Calculated properties

At the r2SCAN level, Bi$_{\mathrm{Zn}}$ in ZnAl$_{2}$GeN$_{4}$ (I$\bar{4}$2m, No. 121) (site fraction 1/5) shows a substitution energy of 6.41 eV.